First-principles data

Calculations on a sheet of HfS2 (+2.25% biaxial strain in its plane) with MS2 yield a lowest optical phonon at the zone centre (negative if imaginary) of 150.4 cm⁻¹.